When Mo migration by the vacancy mechanism in ZrB2 (P6/mmm) (on Zr's site, paired with a vacancy of Zr) is calculated with HSE06 on r2SCAN geometries (remark: not checked against measurements; a hybrid on so coarse a k-mesh is unreliable in a metal; activation energies built on it missed their lab check), the activation energy for migration within the (001) plane is 6.42 eV and the highest transition-state energy among the impurity hops, referenced to the ground-state impurity–vacancy complex is 6.42 eV.
We ran r²SCAN on the Rh adatom on Al/Rh-terminated CsCl-type RhAl(211) (ideal cut) (remark: this method missed its lab check on pure metals' adatoms; uses lower magnetic states in which it wasn't relaxed; this ideal face wouldn't be stable in equilibrium) and found that its migration energy along [011̄] is 2.14 eV and its Q_∥ (E_f + E_m) for diffusion parallel to [011̄], stoichiometric crystal at 300 °C is 3.29 eV.
When Cu migration by the vacancy mechanism in W (Im-3m) (on W's site, paired with a vacancy of W) is calculated with optB86b-vdW on r2SCAN geometries (remark: not checked against measurements), the 3D migration barrier is 1.77 eV, the highest transition-state energy among the impurity hops, referenced to the ground-state impurity–vacancy complex is 0.42 eV and the vacancy–solute binding energy, positive for attraction is 0.20 eV.
We ran RPBE on molybdenum-vacancy-assisted migration of molybdenum-site zirconium in body-centered cubic Mo (path: the lowest for long-range travel) and found that its migration energy ΔE_m is 1.33 eV.